First-principles data

At the r²SCAN+U level, copper mercury platinum oxide (CuHgPtO$_4$) (space group Imma) shows an atomic volume of 12.5 Å3/atom.
At the DFT-r2SCAN level, Al$_2$SeO$_6$ (space group Pnnm) shows a valence-band separation E$_{v1}$ − E$_{v2}$ of 0.41 eV.